DFT results

According to GGA-PBE, Mg2SnGeN4 (Pc) (+0.75% biaxial strain in the (100) plane) has a longest center-to-vertex distance in the Sn coordination polyhedron of 2.102 Å and a strain along the (100) plane normal of -0.489 %.
According to GGA-PBE, Co2Fe3 (C2/m) has a calculated energy band gap of 0.00 eV.
According to r²SCAN, AlInO6Zn3 (R3m) has a calculated energy band gap of 1.73 eV.
Experiment gives SiC (phase not stated) a formation enthalpy of -65.3 kJ/mol (298 K). According to r²SCAN, 24R-SiC (R3m) (remark: doubtful: it includes the strain energy of another functional's geometry) has an E_form of -0.36 eV/atom.
According to r²SCAN, CSi3 (Pm) has a mean density of states in a window of roughly ±0.4 eV centred on E_F of 0.156 states/eV per atom.
Experiment gives CrLi2O4 (phenacite structure, R-3) a density of 2.426 g/cm³. According to GGA-PBEsol, CrLi2O4 (Cmcm) has a ρ of 2.895 g cm⁻³, an average nearest-neighbor distance of 1.747 Å, a lattice constant a of 5.663 Å, a cell parameter along the b axis of 8.438 Å, a lattice parameter c of 6.236 Å and an average Li-site bond length (first coordination sphere) of 2.092 Å.
At the GGA-PBEsol level, CdCoO3 (P4/mmm) (started as P4/mmm) shows a mean density of states in a window of roughly ±0.4 eV centred on E_F of 0.592 states/eV per atom, an electron spin polarization in an energy window around E_F of -66.07 % and a largest atomic spin magnetic moment of 1.658 Bohr magnetons.
At the r²SCAN level, ordered Zr0.5Hf0.5C (R-3m) shows a mean density of states in a window of roughly ±0.2 eV centred on E_F of 0.127 states/eV per atom.
At the GGA-PBE level, F2LaN2Ta (Cmc21) (under +2.25% shear between [001] and [010]) shows an average nearest-neighbor distance of 2.094 Å, a shortest La nearest-neighbour distance of 2.507 Å and a longest center-to-vertex distance in the La coordination polyhedron of 2.698 Å.
According to GGA-PBE, CuMnNdSn2 (P4/nmm) has an E_form of -0.33 eV/atom.
As measured, unstrained FeSbO4 (rutile, P42/mnm) has a density of 6 g/cm³ (powder). According to r²SCAN, FeSbO4 (F222) (+0.8% biaxial strain in the (100) plane) has a lattice constant a of 5.485 Å, a cell parameter along the b axis of 5.486 Å, a lattice parameter c of 9.966 Å, a ρ of 5.351 g cm⁻³, an average nearest-neighbor distance of 1.977 Å and a shortest Sb nearest-neighbour distance of 1.963 Å.
At the LDA level, Fe3Sn (P63/mmc) (spins alternating (0001) planes) shows a calculated energy band gap of 0.00 eV.
At the LDA level, Ti2VCu3 (P3m1) shows an E_form of 0.12 eV/atom.
According to MACE-MPA-0 (machine-learned potential), K5P3Sr2 (Fmmm) (remark: without LO-TO splitting) has a highest Γ-point phonon frequency of 201 1/cm.
At the r²SCAN level, ordered Sn0.5Si0.5C (R3m) shows a calculated E_g^dir of 2.441 eV.
According to SevenNet-l3i5 (machine-learned potential), AuO4Re (I41/a) has a frequency of the lowest Γ-point optical mode (negative values denote imaginary frequencies) of -32.73 1/cm.